[PET-OMAD-S (machine-learned potential)] tetragonal ordered Mg0.5Cd0.25Hg0.25Se (I-4): bulk modulus B = 48 GPa
[PET-OMat-S (machine-learned potential)] hexagonal Al3Ir (P6_3/mmc): V/N = 15.6 Å³/atom
[PBEsol] tetragonal Ga3Au4ScSr2 (P-4m2), neutral Au-on-Ga antisite (AuGa) (5-fold site), 30-atom supercell, referenced to the pure elements: energy of formation = 0.47 eV
[SevenNet-l3i5 (machine-learned potential)] trirutile MgBi2O6, substitutional Ir on the Bi site, 1 out of 8: substitution energy E_sub = 0.50 eV
[r2SCAN] ScZr3O (Pm-3m): DOS near EF (about ±0.4 eV) = 0.891 states/eV per atom
[HSE06] cubic perovskite EuLiH3: DOS near EF (about ±0.4 eV) = 0.002 states/eV per atom, largest atomic spin magnetic moment = 6.869 μ_B
[r²SCAN+D3(BJ)] orthorhombic TaO2I (Cmcm), isolated sheet, 1L nanosheet: conduction band minimum below the vacuum level = 4.80 eV
[PBEsol] YNb2O6 (C2/m), (010) surface, 7.6 Å film: ionization energy = 3.69 eV
[PBEsol] tetragonal CoCu2Sr2O2Se2 (I4/mmm), (100) slab, t_film = 7.8 Å: average distance from each atom to its closest neighbor = 2.238 angstrom, height difference between the highest and lowest nuclei in the film = 6.649 angstrom, smallest interatomic separation = 1.877 angstrom
[MGGAC] Be12Fe (I4/mmm), neutral Fe vacancy, 52-atom cell: DOS near EF (about ±0.4 eV) = 0.161 states/eV per atom
[r2SCAN] Nb4AlC2P (P-6m2): unit-cell edge length a = 3.214 angstrom, length of lattice vector c = 12.68 angstrom
[r²SCAN+SOC] tetragonal CuLa3 (P4/mmm), (110) slab, t_film = 10.3 Å: calculated band gap = 0.00 eV